Computed values

- Al in the symmetric tilt Σ3(112)/[1-10] GB of fcc Cu, solute concentration at the boundary of 1 atom/0.63 nm²: DFT-r2SCAN (remark: not checked against measurements) ΔE_seg,FS from substitutional bulk Cu, minimum-energy site on either fracture surface, negative if bound -0.17 eV
- interfacial Ni in the Cu(111)/N-TaN(0001) coincidence interface (N-terminated TaN, WC structure type), interfacial solute density of one atom per 0.66 nm², 4:3 surface cells in coincidence at 30°, TaN side strained by -0.6% and -0.6%: DFT-r2SCAN (remark: not checked against measurements; an idealized interface, with no sites tried inside the TaN; the fracture surfaces are metastable) surface segregation energy E_seg^surf relative to substitution in bulk Cu, solute on the TaN fracture surface (negative if bound) 0.00 eV
- Au at the coincidence interface of Cu(111) with β-Si3N4(0001), one solute atom per 0.50 nm², matched at 9:1 surface cells, rotated by 0°, Si3N4 strained by -0.3% and -0.3%: DFT-r2SCAN (remark: not checked against measurements; an idealized interface, with no sites tried inside the Si3N4; may not be fully relaxed; the conductor would break within itself first; the fracture surfaces are metastable; includes a transfer of charge that parted faces wouldn't have) surface segregation energy E_seg^surf relative to substitution in bulk Cu, solute on the Si3N4 fracture surface (negative if bound) 0.75 eV
- Ag at the coincidence interface of Cu(111) with Si-terminated 3C-SiC(111), one solute atom per 0.72 nm², matched at 13:9 surface cells, rotated by 13.9°, SiC strained by -1.4% and -1.4%: DFT-r2SCAN (remark: not checked against measurements; an idealized interface, with no sites tried inside the SiC; the conductor would break within itself first) surface segregation energy E_seg^surf relative to substitution in bulk Cu, solute on the Cu fracture surface (negative if bound) -0.58 eV